Simulation summary

- dried a-SiO2 slab with a free OH coverage of 1.4 nm⁻² and strained Si exposed at the surface, C atom (in C3H8N; bonded to 3 H and C) of reacted Zr(NEtMe)4 (split into C9H24N3Zr (on O and Si) and C3H8N (on Si)), at a coverage of 0.69/nm²: r2SCAN on r2SCAN+rVV10 geometries (remark: one small patch, and a learned potential made the glass; the surface is metastable, as it has a lower form; other products may be lower) ground-state QTAIM charge of C 0.04 e, q_Bader(C) with the core hole (hole charge included) -1.12 e, adsorbate Bader electron gain in the core-hole state (overstates charge transfer) 0.08